{"compound": "Cs3RbTe2", "space_group": "P-4m2", "system": "neutral Cs vacancy (site 2 of 3), 24-atom cell", "method": "r²SCAN+D4", "net spin moment of the cell [μB]": 1, "largest spin moment on one atom [μB]": 0.159}